Relaxed structures from a DFT study of interstitial H at the Σ3 (112)[1-10] symmetric tilt grain boundary in diamond-cubic Si

They can include metastable forms and reference structures, such as a clean host or a free molecule. Learned potentials proposed many of the starting structures, and made any amorphous part.

A periodic cell (HSi224, charge -1), relaxed in r2SCAN:
225
Lattice="11.549 9.4297 0 -3.8497 9.4297 0 0 0 31.8957" pbc="T T T"
Si -2.782 10.245 0.087
Si 0.857 10.244 0.079
Si 4.919 10.245 0.091
Si 8.556 10.242 0.085
Si 2.886 11.461 0.444
Si 10.585 11.461 0.444
Si -0.962 11.697 0.497
Si 6.739 11.698 0.499
Si 0.896 6.315 1.677
Si 4.881 6.316 1.679
Si -2.186 8.611 1.718
Si 0.268 8.612 1.715
Si 5.515 8.61 1.723
Si 7.968 8.611 1.727
Si 4.746 15.744 1.681
Si 8.73 15.745 1.679
Si -0.962 2.987 2.67
Si 2.891 3.176 2.692
Si 2.89 5.575 2.737
Si 2.888 12.418 2.67
Si 6.742 12.605 2.695
Si 6.74 15.004 2.738
Si -0.961 5.368 2.774
Si 2.887 14.798 2.775
Si 0.991 2.33 3.814
Si 0.938 11.761 3.822
Si 4.841 11.76 3.816
Si 8.639 11.755 3.824
Si -2.803 9.404 3.862
Si 0.893 9.404 3.86
Si 4.898 9.404 3.866
Si 8.583 9.399 3.88
Si 2.898 8.632 4.894
Si 6.748 18.06 4.902
Si -0.958 6.216 4.985
Si 6.737 6.214 4.988
Si 2.894 6.275 4.977
Si 6.744 15.702 4.98
Si -0.954 8.587 5.053
Si 6.731 8.582 5.08
Si 0.97 3.115 6.026
Si 0.962 12.543 6.038
Si 4.822 12.543 6.028
Si 8.664 12.532 6.04
Si 0.977 5.468 6.091
Si 4.806 5.468 6.102
Si 4.823 14.898 6.091
Si 8.661 14.886 6.093
Si -0.948 2.334 7.136
Si 6.736 11.73 7.131
Si -0.964 11.752 7.136
Si 2.897 11.765 7.127
Si -0.947 9.389 7.241
Si 2.914 9.405 7.156
Si 10.61 9.402 7.167
Si 6.729 9.375 7.28
Si 4.812 6.249 8.33
Si 0.976 6.255 8.313
Si -2.867 8.584 8.317
Si 1 8.606 8.291
Si 8.693 8.609 8.318
Si 4.823 15.684 8.312
Si 8.668 15.662 8.317
Si 4.788 8.6 8.383
Si -0.943 3.119 9.347
Si 2.877 3.122 9.344
Si 6.735 12.516 9.334
Si 2.905 12.555 9.333
Si -0.945 5.487 9.446
Si 2.9 14.922 9.447
Si 6.736 14.87 9.417
Si 2.887 5.488 9.454
Si 0.969 2.262 10.413
Si 0.969 11.743 10.37
Si 4.809 11.7 10.412
Si 8.675 11.742 10.399
Si -2.825 9.352 10.546
Si 0.996 9.398 10.503
Si 8.682 9.401 10.535
Si 4.809 9.367 10.643
Si 6.716 15.666 11.635
Si 6.769 17.999 11.572
Si -0.93 6.285 11.692
Si 2.852 6.298 11.695
Si 6.76 6.313 11.683
Si -0.87 8.652 11.742
Si 2.83 8.664 11.782
Si 6.795 8.668 11.77
Si 0.952 12.634 12.499
Si 8.643 12.619 12.536
Si 0.947 2.981 12.612
Si 4.792 12.469 12.589
Si 0.964 5.352 12.734
Si 4.81 5.524 12.718
Si 4.803 14.824 12.729
Si 8.655 14.942 12.714
H 10.695 8.982 13.005
Si 2.957 2.439 13.724
Si 2.803 11.88 13.721
Si 6.76 11.889 13.745
Si 10.492 11.935 13.797
Si -0.276 9.579 13.915
Si 2.195 9.586 13.93
Si 7.312 9.608 13.957
Si 9.43 10.149 14.768
Si 0.977 5.33 15.079
Si 4.806 5.449 15.074
Si 4.812 14.757 15.077
Si 8.646 14.903 15.068
Si 2.927 4.046 15.479
Si -0.999 4.125 15.49
Si 2.847 13.489 15.474
Si 6.769 13.49 15.486
Si -0.871 8.634 16.038
Si 2.777 8.643 16.052
Si 6.791 8.649 16.071
Si 10.459 8.627 16.167
Si -2.9 7.415 16.406
Si 4.792 7.402 16.423
Si 0.962 7.198 16.454
Si 8.619 7.193 16.475
Si -1.048 3.126 17.61
Si 2.938 3.131 17.639
Si 2.814 12.571 17.634
Si 6.794 12.558 17.637
Si -0.279 10.265 17.687
Si 2.18 10.276 17.683
Si 7.419 10.261 17.711
Si 9.841 10.268 17.719
Si 0.946 6.269 18.647
Si 4.794 6.448 18.644
Si 8.647 15.881 18.632
Si 0.935 3.868 18.689
Si 4.8 4.072 18.735
Si 4.804 13.304 18.7
Si 8.655 13.501 18.732
Si 4.784 15.702 18.663
Si -0.952 7.113 19.78
Si 2.841 7.115 19.774
Si 6.74 7.119 19.797
Si -0.898 9.47 19.847
Si 2.797 9.471 19.827
Si 6.694 16.564 19.77
Si 6.788 9.476 19.864
Si 10.499 9.494 19.866
Si 0.944 0.814 20.891
Si 0.948 3.17 20.936
Si 4.784 10.239 20.887
Si 4.795 12.595 20.941
Si 8.65 12.646 20.949
Si 0.961 10.28 21.041
Si 0.955 12.65 20.95
Si 8.652 10.276 21.067
Si 2.866 3.976 22.046
Si -0.971 6.331 21.997
Si 2.869 6.328 21.983
Si 6.725 6.332 22.006
Si 6.716 13.406 22.047
Si 6.718 15.758 21.974
Si -0.968 3.975 22.057
Si 2.884 13.406 22.063
Si 0.958 7.118 23.097
Si 4.787 7.105 23.093
Si 8.659 7.121 23.097
Si -2.912 9.466 23.145
Si 4.771 9.465 23.144
Si 8.638 16.534 23.084
Si 0.969 9.478 23.243
Si 8.66 9.48 23.261
Si -0.968 3.195 24.286
Si 2.87 3.183 24.266
Si -0.993 10.262 24.263
Si 6.694 10.263 24.266
Si 2.88 12.623 24.29
Si 6.718 12.613 24.267
Si 2.893 10.274 24.362
Si 10.597 10.275 24.357
Si 0.966 6.316 25.298
Si 4.784 6.312 25.297
Si 4.815 15.746 25.297
Si 8.635 15.742 25.29
Si 4.79 3.944 25.402
Si 0.961 3.951 25.41
Si 4.81 13.381 25.412
Si 8.64 13.374 25.4
Si -0.977 7.127 26.32
Si 6.723 7.127 26.321
Si 2.877 7.167 26.371
Si 6.728 16.597 26.368
Si -0.986 9.469 26.465
Si 6.705 9.469 26.468
Si 2.884 9.498 26.621
Si 10.587 9.499 26.618
Si 0.986 3.137 27.648
Si 0.921 12.566 27.643
Si 4.835 12.567 27.65
Si 8.62 12.566 27.641
Si -2.826 10.203 27.739
Si 0.877 10.202 27.717
Si 4.869 10.203 27.744
Si 8.575 10.202 27.713
Si -0.972 6.237 28.445
Si 6.728 6.237 28.446
Si 2.88 6.427 28.552
Si 6.73 15.857 28.55
Si -0.972 3.918 28.664
Si 2.88 4.067 28.687
Si 2.878 13.348 28.665
Si 6.73 13.497 28.687
Si -2.817 6.998 29.674
Si 0.877 6.996 29.671
Si 4.882 6.998 29.675
Si 4.728 16.426 29.671
Si -2.198 9.286 29.88
Si 0.265 9.286 29.87
Si 5.5 9.286 29.884
Si 7.964 9.286 29.871
Si -0.967 3.992 31.012
Si 2.883 4.145 31.022
Si 2.883 13.422 31.014
Si 6.734 13.575 31.023
Si 0.912 5.392 31.423
Si 4.854 5.393 31.425
Si 4.762 14.823 31.424
Si 8.704 14.823 31.425

A periodic cell (HSi224, charge -1), relaxed in r2SCAN:
225
Lattice="11.549 9.4297 0 -3.8497 9.4297 0 0 0 31.8957" pbc="T T T"
Si -2.779 10.226 0.075
Si 0.858 10.222 0.072
Si 4.919 10.226 0.074
Si 8.557 10.223 0.072
Si 2.886 11.443 0.434
Si 10.586 11.443 0.433
Si -0.959 11.68 0.486
Si 6.739 11.678 0.486
Si 0.894 6.294 1.671
Si 4.88 6.295 1.667
Si -2.187 8.591 1.711
Si 0.268 8.593 1.72
Si 5.512 8.591 1.71
Si 7.966 8.592 1.718
Si 4.742 15.723 1.67
Si 8.729 15.725 1.668
Si -0.966 2.967 2.663
Si 2.89 3.153 2.685
Si 2.889 5.553 2.728
Si 2.883 12.397 2.664
Si 6.738 12.581 2.685
Si 6.737 14.98 2.725
Si -0.965 5.348 2.769
Si 2.884 14.778 2.769
Si 0.988 2.307 3.806
Si 0.935 11.737 3.821
Si 4.836 11.738 3.808
Si 8.633 11.735 3.818
Si -2.81 9.38 3.855
Si 0.878 9.38 3.878
Si 4.89 9.382 3.854
Si 8.577 9.378 3.875
Si 2.896 8.608 4.897
Si 6.743 18.031 4.893
Si -0.968 6.192 4.985
Si 2.89 6.25 4.97
Si 6.731 6.194 4.986
Si 6.737 15.674 4.967
Si -0.978 8.564 5.074
Si 6.722 8.565 5.074
Si 0.966 3.087 6.018
Si 0.955 12.514 6.04
Si 4.811 12.519 6.022
Si 8.655 12.509 6.037
Si 0.972 5.441 6.081
Si 4.8 5.44 6.099
Si 4.819 14.872 6.085
Si 8.648 14.865 6.092
Si -0.974 11.721 7.138
Si 2.892 11.741 7.134
Si 6.723 11.723 7.136
Si 10.595 11.725 7.118
Si 2.909 9.379 7.162
Si 10.605 9.367 7.158
Si -0.982 9.36 7.276
Si 6.717 9.362 7.277
Si 0.968 6.223 8.302
Si 4.803 6.215 8.329
Si 0.989 8.576 8.284
Si 8.684 8.577 8.293
Si 8.651 15.636 8.32
Si 4.815 15.656 8.308
Si -2.911 8.558 8.383
Si 4.79 8.566 8.389
Si -0.946 3.069 9.325
Si 2.87 3.087 9.345
Si 2.894 12.526 9.345
Si 6.717 12.52 9.342
Si -0.955 5.431 9.413
Si 2.893 14.896 9.445
Si 2.875 5.453 9.451
Si 6.724 14.886 9.452
Si 0.96 2.229 10.42
Si 0.958 11.714 10.386
Si 4.805 11.674 10.42
Si 8.661 11.709 10.366
Si 0.989 9.364 10.491
Si 8.677 9.366 10.504
Si -2.892 9.32 10.648
Si 4.808 9.34 10.653
Si -0.922 6.207 11.645
Si 2.853 6.266 11.687
Si 6.755 6.267 11.69
Si -0.875 8.551 11.694
Si 6.7 15.694 11.693
Si 2.826 8.629 11.771
Si 6.813 8.633 11.761
Si 10.519 8.628 11.777
Si 0.949 12.597 12.528
Si 8.658 12.604 12.492
Si 0.957 2.961 12.614
Si 4.796 12.41 12.607
Si 0.972 5.32 12.73
Si 4.797 5.488 12.722
Si 4.8 14.77 12.736
Si 8.665 14.919 12.704
Si -0.892 11.657 13.627
Si 2.796 11.829 13.736
Si 10.498 11.84 13.726
Si 6.808 11.853 13.718
Si -0.268 9.413 13.833
Si 2.195 9.526 13.917
Si 7.436 9.568 13.916
Si 9.893 9.552 13.92
H 2.952 2.713 15.03
Si 0.902 5.317 15.057
Si 4.849 5.485 15.065
Si 4.795 14.701 15.076
Si 8.659 14.855 15.058
Si -1.019 4.019 15.474
Si 2.826 13.45 15.481
Si 6.776 13.465 15.468
Si -0.9 8.647 16.008
Si 2.77 8.584 16.03
Si 10.466 8.598 16.033
Si 6.848 8.664 16.039
Si 2.891 4.931 16.203
Si 0.907 7.179 16.422
Si 8.635 7.163 16.438
Si -2.896 7.396 16.38
Si 4.843 7.429 16.377
Si -1.018 3.112 17.63
Si 2.17 10.244 17.642
Si -0.294 10.284 17.625
Si 2.812 12.535 17.632
Si 6.812 12.557 17.629
Si 2.958 3.164 17.672
Si 7.456 10.268 17.68
Si 9.899 10.251 17.666
Si 0.976 6.246 18.588
Si 4.78 6.421 18.569
Si 4.797 15.684 18.636
Si 8.67 15.88 18.614
Si 0.959 3.862 18.709
Si 4.808 13.284 18.674
Si 8.673 13.499 18.717
Si 4.826 4.052 18.766
Si -0.92 7.11 19.748
Si 2.852 7.099 19.728
Si 6.734 7.092 19.746
Si 6.707 16.524 19.745
Si 6.821 9.449 19.822
Si -0.885 9.469 19.794
Si 2.8 9.452 19.789
Si 10.513 9.45 19.809
Si 0.958 0.801 20.843
Si 4.8 10.226 20.831
Si 0.94 3.156 20.94
Si 4.809 12.582 20.918
Si 8.668 12.64 20.931
Si 0.97 10.268 21.009
Si 8.675 10.268 21.017
Si 0.982 12.634 20.963
Si 2.878 6.316 21.944
Si 2.875 3.961 22.029
Si -0.964 6.328 21.968
Si 6.739 6.319 21.97
Si 6.728 13.388 22.026
Si 6.731 15.74 21.958
Si -0.963 3.972 22.055
Si 2.907 13.394 22.059
Si 0.969 7.101 23.069
Si 4.797 7.085 23.059
Si 8.667 7.103 23.071
Si -2.908 9.449 23.106
Si 4.788 9.446 23.099
Si 8.65 16.518 23.067
Si 0.977 9.46 23.21
Si 8.681 9.464 23.218
Si 2.878 3.169 24.247
Si -0.986 10.248 24.229
Si 6.71 10.245 24.228
Si 6.729 12.596 24.248
Si -0.964 3.182 24.277
Si 2.906 10.257 24.323
Si 10.608 10.261 24.329
Si 2.898 12.608 24.28
Si 0.973 6.3 25.273
Si 4.793 6.296 25.268
Si 4.825 15.731 25.275
Si 8.642 15.726 25.273
Si 0.97 3.935 25.394
Si 4.8 3.928 25.382
Si 4.825 13.365 25.399
Si 8.646 13.358 25.389
Si -0.968 7.109 26.3
Si 2.886 7.148 26.348
Si 6.731 7.109 26.299
Si -0.981 9.452 26.437
Si 6.717 9.452 26.436
Si 6.735 16.58 26.352
Si 2.894 9.481 26.589
Si 10.594 9.483 26.593
Si 0.992 3.121 27.632
Si 0.928 12.55 27.624
Si 4.845 12.551 27.636
Si 8.625 12.55 27.629
Si -2.819 10.187 27.717
Si 0.885 10.185 27.691
Si 4.879 10.186 27.715
Si 8.583 10.185 27.691
Si -0.965 6.221 28.428
Si 6.734 6.22 28.427
Si 2.886 6.41 28.533
Si 6.735 15.84 28.536
Si -0.966 3.901 28.65
Si 2.884 13.33 28.649
Si 2.887 4.05 28.672
Si 6.736 13.48 28.677
Si -2.811 6.981 29.659
Si 0.884 6.979 29.656
Si 4.888 6.98 29.657
Si 4.732 16.409 29.656
Si -2.193 9.269 29.862
Si 0.272 9.27 29.853
Si 5.504 9.269 29.861
Si 7.969 9.269 29.853
Si -0.963 3.975 31
Si 2.887 4.128 31.009
Si 2.886 13.404 30.999
Si 6.736 13.559 31.013
Si 0.916 5.377 31.411
Si 4.858 5.376 31.41
Si 4.764 14.806 31.412
Si 8.708 14.806 31.412

A periodic cell (HSi224, charge -1), relaxed in r2SCAN:
225
Lattice="11.549 9.4297 0 -3.8497 9.4297 0 0 0 31.8957" pbc="T T T"
Si -2.773 10.257 0.09
Si 0.866 10.256 0.091
Si 4.925 10.257 0.09
Si 8.563 10.255 0.089
Si 2.893 11.476 0.447
Si 10.592 11.475 0.446
Si -0.954 11.71 0.5
Si 6.745 11.71 0.499
Si 0.898 6.325 1.685
Si 4.882 6.324 1.682
Si -2.182 8.619 1.719
Si 0.27 8.621 1.73
Si 5.516 8.619 1.721
Si 7.969 8.622 1.731
Si 4.747 15.755 1.685
Si 8.732 15.754 1.68
Si -0.964 2.998 2.673
Si 2.89 3.182 2.697
Si 2.891 5.579 2.739
Si 2.886 12.427 2.675
Si 6.739 12.612 2.695
Si 6.741 15.009 2.738
Si -0.962 5.378 2.778
Si 2.888 14.807 2.779
Si 0.989 2.333 3.814
Si 0.936 11.763 3.827
Si 4.838 11.762 3.814
Si 8.635 11.763 3.825
Si -2.808 9.407 3.86
Si 0.877 9.407 3.887
Si 4.888 9.407 3.863
Si 8.578 9.407 3.887
Si 2.891 8.629 4.9
Si 6.747 18.06 4.896
Si -0.969 6.22 4.994
Si 6.731 6.22 4.994
Si 2.887 6.273 4.981
Si 6.737 15.704 4.98
Si -0.979 8.589 5.081
Si 6.721 8.589 5.079
Si 0.961 3.112 6.026
Si 0.954 12.536 6.045
Si 4.811 12.54 6.025
Si 8.652 12.537 6.042
Si 0.968 5.463 6.089
Si 4.8 5.461 6.103
Si 4.818 14.891 6.089
Si 8.649 14.891 6.102
Si -0.977 11.743 7.138
Si 6.723 11.743 7.137
Si 2.892 11.755 7.129
Si 10.589 11.758 7.127
Si 2.899 9.396 7.162
Si 10.609 9.398 7.156
Si -0.988 9.384 7.283
Si 6.713 9.383 7.28
Si 0.96 6.243 8.311
Si 4.799 6.232 8.331
Si 0.98 8.593 8.291
Si 8.691 8.592 8.269
Si 4.81 15.672 8.309
Si 8.648 15.663 8.331
Si -2.916 8.583 8.389
Si 4.779 8.581 8.378
Si -0.962 3.11 9.335
Si 2.862 3.107 9.344
Si 2.893 12.536 9.338
Si 6.713 12.537 9.342
Si -0.962 5.475 9.442
Si 2.889 14.901 9.443
Si 2.869 5.472 9.451
Si 6.719 14.902 9.453
Si 0.945 2.253 10.409
Si 0.954 11.717 10.364
Si 4.803 11.686 10.416
Si 8.652 11.724 10.369
Si 0.968 9.375 10.502
Si 8.684 9.379 10.469
Si 4.787 9.352 10.632
Si -2.905 9.35 10.654
Si -0.949 6.265 11.688
Si 2.841 6.275 11.691
Si 6.757 6.268 11.687
Si 6.808 8.631 11.674
Si 6.692 15.708 11.692
Si -0.898 8.629 11.751
Si 2.811 8.639 11.775
Si 10.508 8.642 11.772
Si 0.942 12.598 12.493
Si 8.627 12.594 12.507
Si 0.934 2.982 12.595
Si 4.804 12.41 12.608
Si 0.949 5.344 12.732
Si 4.795 5.488 12.708
Si 4.803 14.775 12.738
Si 8.64 14.918 12.717
Si -0.917 11.818 13.704
Si 2.794 11.847 13.72
Si 6.793 11.8 13.746
Si 10.481 11.851 13.73
Si 7.411 9.491 13.814
Si -0.286 9.541 13.91
Si 2.177 9.557 13.918
Si 9.867 9.556 13.913
Si 0.95 5.269 15.07
Si 4.755 5.351 15.051
Si 4.825 14.68 15.075
Si 8.636 14.867 15.07
Si -1.026 4.044 15.474
Si 2.886 3.964 15.466
Si 6.787 13.426 15.488
Si 2.833 13.454 15.474
Si 6.765 8.28 15.718
Si -0.872 8.614 16.037
Si 2.759 8.604 16.027
Si 10.435 8.644 16.049
Si 4.737 7.296 16.344
Si 8.661 7.128 16.436
Si 0.943 7.151 16.446
Si -2.915 7.419 16.398
H 6.856 9.61 16.735
Si 2.953 3.111 17.642
Si -1.018 3.168 17.644
Si 2.829 12.553 17.635
Si -0.26 10.248 17.688
Si 2.2 10.253 17.674
Si 9.909 10.305 17.717
Si 6.813 12.7 17.712
Si 7.529 10.514 17.953
Si 4.825 6.447 18.612
Si 8.692 15.945 18.639
Si 0.972 3.882 18.702
Si 4.82 4.07 18.727
Si 0.97 6.277 18.655
Si 4.786 13.352 18.725
Si 4.79 15.735 18.659
Si 8.699 13.578 18.764
Si -0.912 7.148 19.796
Si 2.878 7.123 19.76
Si 6.752 7.157 19.777
Si 2.828 9.478 19.824
Si 10.53 9.486 19.847
Si 6.717 16.565 19.767
Si -0.856 9.49 19.86
Si 6.823 9.514 19.931
Si 0.974 0.826 20.88
Si 0.967 3.183 20.946
Si 4.797 10.277 20.894
Si 1.001 10.307 21.044
Si 4.813 12.629 20.955
Si 0.981 12.672 20.951
Si 8.68 12.673 20.957
Si 8.704 10.309 21.075
Si 2.889 3.99 22.047
Si 2.897 6.342 21.975
Si -0.945 6.351 22.005
Si 6.748 6.363 21.997
Si 6.741 15.774 21.979
Si -0.943 3.998 22.074
Si 2.901 13.441 22.068
Si 6.742 13.425 22.053
Si -2.888 7.125 23.086
Si 0.987 7.14 23.091
Si 4.81 7.128 23.087
Si 8.682 7.142 23.096
Si -2.892 9.485 23.143
Si 4.796 9.486 23.146
Si 0.999 9.5 23.244
Si 8.711 9.497 23.27
Si -0.942 3.215 24.298
Si 2.893 3.202 24.269
Si -0.968 10.282 24.259
Si 6.73 10.281 24.258
Si 2.901 12.649 24.294
Si 6.743 12.631 24.27
Si 2.918 10.3 24.364
Si 10.631 10.297 24.375
Si 0.991 6.337 25.295
Si 4.807 6.334 25.294
Si 4.837 15.766 25.295
Si 8.656 15.76 25.292
Si 0.986 3.972 25.414
Si 4.81 3.967 25.406
Si 4.833 13.401 25.413
Si 8.662 13.394 25.404
Si -0.953 7.145 26.318
Si 6.745 7.146 26.32
Si 2.9 7.189 26.371
Si 6.749 16.616 26.369
Si -0.965 9.486 26.464
Si 6.732 9.487 26.463
Si 2.906 9.52 26.622
Si 10.612 9.517 26.627
Si 0.939 12.585 27.645
Si 4.853 12.585 27.649
Si 8.639 12.585 27.644
Si 1.006 3.155 27.651
Si -2.802 10.22 27.744
Si 0.897 10.221 27.72
Si 4.893 10.222 27.74
Si 8.597 10.221 27.715
Si -0.952 6.254 28.444
Si 6.746 6.255 28.445
Si 2.898 6.444 28.553
Si 6.748 15.874 28.551
Si -0.953 3.935 28.665
Si 2.897 4.085 28.691
Si 2.896 13.365 28.666
Si 6.747 13.515 28.688
Si -2.799 7.013 29.674
Si 0.896 7.013 29.674
Si 4.9 7.013 29.675
Si 4.745 16.444 29.673
Si -2.179 9.3 29.884
Si 0.282 9.302 29.876
Si 5.516 9.302 29.88
Si 7.979 9.303 29.872
Si -0.955 4.007 31.014
Si 2.895 4.16 31.026
Si 2.894 13.437 31.015
Si 6.744 13.59 31.024
Si 0.923 5.409 31.426
Si 4.865 5.407 31.426
Si 4.773 14.839 31.426
Si 8.715 14.836 31.424

A periodic cell (HSi224, charge -1), relaxed in r2SCAN:
225
Lattice="11.549 9.4297 0 -3.8497 9.4297 0 0 0 31.8957" pbc="T T T"
Si -2.782 10.229 0.073
Si 0.855 10.225 0.072
Si 4.917 10.229 0.074
Si 8.553 10.226 0.071
Si 2.884 11.446 0.433
Si 10.583 11.445 0.433
Si -0.962 11.682 0.486
Si 6.736 11.683 0.486
Si 0.891 6.296 1.671
Si 4.876 6.298 1.667
Si -2.191 8.594 1.709
Si 0.264 8.595 1.719
Si 5.507 8.594 1.711
Si 7.962 8.595 1.719
Si 4.74 15.727 1.67
Si 8.725 15.727 1.667
Si -0.969 2.968 2.663
Si 2.887 3.155 2.685
Si 2.886 5.555 2.729
Si 2.881 12.399 2.662
Si 6.735 12.586 2.685
Si 6.734 14.986 2.729
Si -0.969 5.348 2.765
Si 2.882 14.781 2.767
Si 0.985 2.309 3.806
Si 0.933 11.738 3.819
Si 4.834 11.741 3.808
Si 8.631 11.739 3.82
Si -2.816 9.383 3.852
Si 0.875 9.381 3.877
Si 4.886 9.385 3.856
Si 8.572 9.383 3.876
Si 2.891 8.609 4.899
Si 6.738 18.039 4.897
Si -0.972 6.191 4.98
Si 6.729 6.196 4.983
Si 2.887 6.25 4.972
Si 6.735 15.681 4.972
Si -0.984 8.56 5.067
Si 6.718 8.567 5.075
Si 0.964 3.088 6.019
Si 0.956 12.512 6.038
Si 4.81 12.522 6.021
Si 8.651 12.515 6.039
Si 0.966 5.442 6.08
Si 4.801 5.439 6.095
Si 4.816 14.875 6.086
Si 8.647 14.87 6.096
Si -0.974 11.71 7.129
Si 2.893 11.74 7.133
Si 6.721 11.725 7.137
Si 10.592 11.741 7.127
Si 2.903 9.378 7.166
Si 10.598 9.38 7.163
Si -0.991 9.353 7.267
Si 6.711 9.363 7.277
Si 0.965 6.222 8.302
Si 4.806 6.21 8.323
Si 0.976 8.575 8.281
Si 8.678 8.582 8.295
Si 8.65 15.644 8.326
Si 4.814 15.66 8.308
Si -2.92 8.565 8.383
Si 4.786 8.562 8.389
Si -0.95 3.096 9.336
Si 2.875 3.066 9.335
Si 2.9 12.523 9.345
Si 6.714 12.521 9.343
Si 2.877 5.424 9.425
Si -0.957 5.463 9.439
Si 2.895 14.892 9.444
Si 6.722 14.889 9.453
Si 0.956 2.239 10.416
Si 0.968 11.707 10.386
Si 4.807 11.666 10.425
Si 8.66 11.718 10.367
Si 0.966 9.357 10.49
Si 8.669 9.375 10.505
Si -2.915 9.334 10.646
Si 4.795 9.328 10.655
Si 2.865 6.205 11.656
Si -0.936 6.265 11.682
Si 6.768 6.27 11.685
Si 2.803 8.547 11.722
Si -0.91 8.627 11.736
Si 6.688 15.696 11.692
Si 6.808 8.635 11.761
Si 10.504 8.633 11.783
Si 0.971 12.587 12.529
Si 8.655 12.614 12.492
Si 0.961 2.98 12.604
Si 4.811 12.393 12.62
Si 0.961 5.337 12.729
Si 4.825 5.478 12.716
Si 4.796 14.756 12.739
Si 8.652 14.93 12.712
Si 2.809 11.649 13.632
Si -0.887 11.833 13.732
Si 6.821 11.841 13.727
Si 10.502 11.856 13.718
Si 2.148 9.413 13.837
Si -0.302 9.526 13.896
Si 7.431 9.553 13.923
Si 9.9 9.569 13.928
H 2.812 12.136 15.034
Si 0.967 5.271 15.07
Si 4.766 5.487 15.06
Si 4.866 14.751 15.064
Si 8.658 14.857 15.064
Si -1.009 4.036 15.47
Si 2.936 4.022 15.48
Si 6.788 13.45 15.477
Si -0.863 8.592 16.027
Si 2.753 8.646 16.009
Si 6.843 8.599 16.032
Si 10.514 8.664 16.043
Si 2.873 14.361 16.2
Si 0.968 7.157 16.438
Si 8.703 7.189 16.423
Si -2.89 7.397 16.388
Si 4.768 7.434 16.369
Si -1.039 3.139 17.634
Si 2.94 3.114 17.636
Si 2.151 10.286 17.617
Si 6.793 12.54 17.633
Si -0.293 10.248 17.663
Si 7.442 10.249 17.663
Si 9.902 10.275 17.669
Si 2.798 12.588 17.657
Si 0.965 6.266 18.64
Si 4.837 6.423 18.563
Si 4.78 15.669 18.583
Si 8.651 15.882 18.62
Si 0.953 3.871 18.683
Si 4.801 13.282 18.698
Si 8.647 13.504 18.719
Si 4.79 4.052 18.763
Si 2.883 7.11 19.729
Si 6.761 7.098 19.738
Si 6.682 16.528 19.737
Si -0.94 7.102 19.761
Si -0.888 9.457 19.825
Si 2.798 9.468 19.763
Si 6.816 9.454 19.817
Si 10.507 9.454 19.807
Si 0.948 0.801 20.847
Si 4.794 10.232 20.826
Si 0.955 3.158 20.923
Si 4.816 12.586 20.933
Si 8.658 12.643 20.932
Si 0.975 10.27 21.01
Si 8.67 10.273 21.015
Si 0.94 12.636 20.962
Si 2.879 6.323 21.946
Si -0.96 3.965 22.042
Si 2.861 3.971 22.047
Si -0.962 6.32 21.979
Si 6.736 6.324 21.962
Si 2.89 13.396 22.04
Si 6.727 13.397 22.039
Si 6.729 15.749 21.952
Si 0.971 7.105 23.072
Si 4.798 7.09 23.059
Si 8.665 7.105 23.067
Si -2.912 9.451 23.11
Si 4.784 9.45 23.094
Si 8.645 16.52 23.066
Si 0.979 9.464 23.212
Si 8.675 9.466 23.216
Si 6.706 10.25 24.225
Si -0.988 10.251 24.229
Si -0.963 3.182 24.271
Si 2.868 3.173 24.259
Si 2.905 10.263 24.323
Si 10.602 10.261 24.33
Si 2.887 12.614 24.266
Si 6.728 12.601 24.254
Si 0.972 6.303 25.276
Si 4.791 6.3 25.267
Si 4.821 15.734 25.272
Si 8.642 15.729 25.273
Si 0.961 3.938 25.401
Si 4.796 3.932 25.383
Si 4.815 13.369 25.392
Si 8.647 13.361 25.388
Si -0.97 7.112 26.302
Si 6.728 7.112 26.299
Si 2.884 7.152 26.348
Si 6.732 16.582 26.349
Si -0.983 9.455 26.437
Si 6.713 9.455 26.434
Si 2.892 9.486 26.588
Si 10.59 9.485 26.593
Si 0.987 3.124 27.637
Si 0.925 12.554 27.624
Si 4.838 12.555 27.63
Si 8.625 12.553 27.628
Si -2.822 10.19 27.716
Si 0.882 10.189 27.691
Si 4.876 10.19 27.715
Si 8.579 10.188 27.691
Si -0.968 6.223 28.429
Si 6.731 6.224 28.427
Si 2.884 6.413 28.532
Si 6.733 15.843 28.533
Si 2.881 13.334 28.649
Si -0.97 3.903 28.654
Si 2.883 4.053 28.672
Si 6.732 13.483 28.671
Si -2.814 6.983 29.658
Si 0.881 6.982 29.656
Si 4.885 6.984 29.657
Si 4.73 16.412 29.655
Si -2.196 9.272 29.861
Si 0.269 9.273 29.852
Si 5.501 9.273 29.861
Si 7.965 9.273 29.852
Si -0.967 3.979 31.003
Si 2.885 4.131 31.009
Si 2.883 13.409 30.999
Si 6.733 13.561 31.008
Si 0.913 5.38 31.412
Si 4.854 5.38 31.41
Si 4.762 14.81 31.411
Si 8.703 14.809 31.411
